Simulation summary

According to HSE06 on r2SCAN geometries, an O atom (bonded to 3 Ga; 2.90 Å from the defect) at an O vacancy holding one H (charge -1; as H on metal; the missing O was bonded to 3 Ga; nearest metals Ga at 1.6 Å, Ga at 1.9 Å, Ga at 2.4 Å, Ga at 3.2 Å and Ga at 3.5 Å) in amorphous Ga2O3 (remark: such values missed their lab check; a learned potential made the glass; metals trap two of the electrons, and in HSE06 such forms are almost never as stable as charge +1) has an electric quadrupole coupling constant C_Q of the O-17 nucleus of 3.89 MHz.